Simulation summary

Calculations on H2MnFeO4 (Pmc21) (-1.5% axial strain in the [010] direction) with PBEsol yield a density of states within about 0.4 eV of the Fermi level of 0.405 states/eV per atom, a spin polarisation near the Fermi level of -52.27 %, a largest spin moment on one atom of 3.473 μB, an energy relative to the unstrained cell of 1.053 meV/atom and a uniaxial stress, positive in tension of -2.370 GPa. With r2SCAN, we obtain for In6Ag4Rb (P-6m2) a density of states within about 0.4 eV of the Fermi level of 0.305 states/eV per atom. Calculations on Fe3Au3O8 (R32) (-2% biaxial strain in the (0001) plane) with PBE yield a density of states within about 0.4 eV of the Fermi level of 0.575 states/eV per atom, a spin polarisation near the Fermi level of -58.34 %, a largest spin moment on one atom of 2.434 μB and a mean in-plane stress, positive in tension of -2.841 GPa. With PBE, we obtain for Nb2TiN3 (C2/m) (-3.6% biaxial strain in (001), no Poisson relaxation) a density of states within about 0.4 eV of the Fermi level of 0.400 states/eV per atom, an energy relative to the unstrained cell of 61.17 meV/atom and a mean in-plane stress, positive in tension of -28.37 GPa. Calculations on RuCo2NiSi8 (Cm) with r2SCAN+rVV10 yield a density of states within about 0.4 eV of the Fermi level of 0.325 states/eV per atom. Calculations on Co4B3 (C2/c) with PBE yield a density of states within about 0.4 eV of the Fermi level of 0.945 states/eV per atom, a spin polarisation near the Fermi level of -25.31 % and a largest spin moment on one atom of 0.331 μB. Calculations on MoTaHfC3 (P-3m1) (P-3m1 atomic arrangement with 33% mixed pairs) with TPSS yield a density of states within about 0.4 eV of the Fermi level of 0.338 states/eV per atom. Calculations on Ti3NbCo12 (Cmmm) (at 5 GPa) with vdW-DF-C09 yield a density of states within about 0.4 eV of the Fermi level of 1.220 states/eV per atom. Calculations on MnFe2PtNi8 (Pmm2) with r2SCAN yield a density of states within about 0.4 eV of the Fermi level of 0.524 states/eV per atom, a spin polarisation near the Fermi level of -40.73 % and a largest spin moment on one atom of 3.601 μB. Calculations on Ni2Co5Fe7 (Cmmm) (shear strain of +4.5% between the [100] and [001] directions) with PBE yield a density of states within about 0.4 eV of the Fermi level of 0.937 states/eV per atom, a spin polarisation near the Fermi level of -67.07 %, a largest spin moment on one atom of 2.797 μB, an energy relative to the unstrained cell of 8.644 meV/atom and a shear stress of 5.340 GPa. With PBE, we obtain for H2PbFe2As2O10 (C2/m) (remark: doubtful) a density of states within about 0.4 eV of the Fermi level of 0.265 states/eV per atom. With PBEsol, we obtain for Al12W (Im-3) a density of states within about 0.4 eV of the Fermi level of 0.325 states/eV per atom.